Computed values

| Compound | Symmetry | System | Functional | Remark | Result | expt. |
|---|---|---|---|---|---|---|
| InCuAuY | - | (110) thin film, roughly 10 Å in thickness, outermost Au sites occupied by Ag | LDA | - | density of states within about 0.2 eV of the Fermi energy 0.648 states/eV per atom | - |
| Mo2InGaO8 | C2 | - | HSE | - | maximum site-projected spin moment 0.858 Bohr magnetons | - |
| beta-GaS | P63/mmc | Sc substituting for Ga, 1 in 16 | HSE06+D3(BJ) | - | theoretical widest band gap in the vicinity of the Fermi level 2.144 eV; theoretical ε(lowest unoccupied) − ε(highest occupied) 2.144 eV | undoped GaS (P63/mmc): band gap = 2.5 eV |
| 15R-zinc monosulfide | - | Ag-on-Zn substitution (site 4 of 5), substitution level 1/15 | r²SCAN | - | unit cell dimension a 3.812 Å; lattice parameter c 47.15 Å; mean distance between the dopant and its 4 nearest neighbours 2.478 Å; volume change per atom 0.992 % | - |
| Sr4CdO5 | C2/m, no. 12 | - | r²SCAN | - | formation energy -2.65 eV atom⁻¹ | - |
| Sr2GeTe4 | Ama2, no. 40 | Sb-on-Te substitution (site 3 of 3), substitution level 1/16 | optB88-vdW | - | theoretical widest band gap in the vicinity of the Fermi level 0.240 eV; theoretical ε(lowest unoccupied) − ε(highest occupied) 0.000 eV | - |
| NiPt5Al2 | I4/mmm | - | GGA-PBEsol | doubtful: the cell and its end members may not have kept one structure | mixing enthalpy with respect to Pm-3m Ni3Al and Pm-3m Pt3Al -12.01 meV atom⁻¹ | - |
| VHf5C2N4 | P3m1, no. 156 | neutral C self-interstitial, 48-atom host supercell, chemical potentials taken from the elemental phases | GGA-PBEsol | - | E_form 3.49 eV | - |